First-principles data

We ran DFT (r2SCAN) on Al4Bi3Sb in I4mm (remark: doubtful: it relaxed to a cell whose proportions differ from the given one's by over 8%) and found that its formation enthalpy is 0.0 eV per atom.

When HfPb4Ba2O8 in I4/mmm, No. 139 is calculated with hybrid DFT (HSE06), the formation enthalpy is -1.9 eV per atom.

We ran DFT (LDA) on Pt4Zr2HfAs4 in Pm, No. 6 and found that its formation enthalpy is -0.9 eV per atom.

We ran hybrid DFT (HSE06) on Mg3Se2Te in P3m1, No. 156 and found that its formation enthalpy is -1.3 eV per atom.

We ran BLYP on YAg2Pb2 in I4/mmm (remark: doubtful: it relaxed to a cell whose proportions differ from the given one's by over 8%) and found that its formation enthalpy is 0.0 eV per atom.

When Pb5STe4 in R-3m, No. 166 is calculated with PET-OMat-S (machine-learned potential), the formation enthalpy is -0.4 eV per atom.

When SnMo2S2Se4 in P3m1, No. 156 is calculated with r2SCAN+rVV10, the formation enthalpy is -0.6 eV per atom.

We ran MS2 on AlGa2P3 in Cm, No. 8 (ordered Cm structure with 39% unlike-atom pairs) (remark: doubtful: it includes the strain energy of another functional's geometry) and found that its formation enthalpy is -0.5 eV per atom.

We ran hybrid DFT (HSE06) on SnCaSrGeSe4 in P1, No. 1 and found that its formation enthalpy is -1.2 eV per atom.

When AlMg5Ag4 in P4/mmm, No. 123 is calculated with SCAN+rVV10 (remark: doubtful: it relaxed to a cell whose proportions differ from the given one's by over 8%), the formation enthalpy is -0.2 eV per atom.

When GaAlCa2N2 in Ima2, No. 46 is calculated with DFT-PBEsol, the formation enthalpy is -0.9 eV per atom.

When PtNb2 in P4/nmm, No. 129 is calculated with optPBE-vdW, the formation enthalpy is -0.4 eV per atom.

We ran hybrid DFT (HSE06) on GaRu3Ge2 in P6/mmm, No. 191 (ordered P6/mmm structure with 30% unlike-atom pairs) (remark: doubtful: it includes the strain energy of another functional's geometry) and found that its formation enthalpy is -0.1 eV per atom.

When Ta5PbC3Ge3 in P3m1, No. 156 is calculated with optB88-vdW (remark: doubtful: it includes the strain energy of another functional's geometry), the formation enthalpy is 0.1 eV per atom.

When TiNi2Au in P4/mmm is calculated with DFT (LDA) (remark: doubtful: it includes the strain energy of another functional's geometry), the formation enthalpy is -0.3 eV per atom.

When CoRh4Mo3 in Cmm2, No. 35 is calculated with hybrid DFT (HSE06) (remark: doubtful: it includes the strain energy of another functional's geometry), the formation enthalpy is 0.1 eV per atom.

When Ta2HfS2Se4 in P3m1, No. 156 is calculated with MACE-MPA-0 (machine-learned potential) (remark: doubtful: it includes the strain energy of another functional's geometry), the formation enthalpy is -1.0 eV per atom.

When PbNb2O6 in C2/c, No. 15 is calculated with hybrid DFT (HSE06) (remark: doubtful: it includes the strain energy of another functional's geometry), the formation enthalpy is -2.5 eV per atom.

When In5Au3Ag3Pd in P3m1, No. 156 is calculated with WC (remark: doubtful: it includes the strain energy of another functional's geometry), the formation enthalpy is 0.0 eV per atom.

We ran PET-OMat-S (machine-learned potential) on Ga3Rh3Fe3Ti2Hf in Imm2, No. 44 and found that its formation enthalpy is -0.6 eV per atom.

When Ce4Pt3GeIn2 in Amm2, No. 38 is calculated with PET-OMat-S (machine-learned potential), the formation enthalpy is -0.9 eV per atom.

We ran rMS-RPBEl on Cd4STe3 in R3m, No. 160 and found that its formation enthalpy is -0.5 eV per atom.

When LiCd2AlTe4 in I-42m is calculated with DFT-PBEsol, the formation enthalpy is -0.5 eV per atom.

When B2AsN in R3m is calculated with DFT (LDA) (remark: doubtful: it includes the strain energy of another functional's geometry), the formation enthalpy is -0.1 eV per atom.

We ran DFT-PBEsol on InFeSc3 in Pm-3m, No. 221 and found that its formation enthalpy is -0.1 eV per atom.

When Ta2V4FeIr in Pm is calculated with DFT (r2SCAN), the formation enthalpy is -0.2 eV per atom.

We ran DFT (r2SCAN) on CoNi5Te8 in F-43m and found that its formation enthalpy is -0.2 eV per atom.

When Ti2HfMoC4 in C2/m is calculated with DFT (r2SCAN), the formation enthalpy is -0.8 eV per atom.

When MnPd6In in P4/mmm is calculated with SevenNet-0 (machine-learned potential), the formation enthalpy is -0.3 eV per atom.

We ran DFT-PBEsol on IrFeZr2 in P4/mmm, No. 123 and found that its formation enthalpy is -0.5 eV per atom.

We ran hybrid DFT (HSE06) on MnK2CsO4 in I-42m, No. 121 and found that its formation enthalpy is -1.6 eV per atom.

We ran DFT (r2SCAN) on Ti2Nb3Ta2 in R-3m, No. 166 and found that its formation enthalpy is 0.1 eV per atom.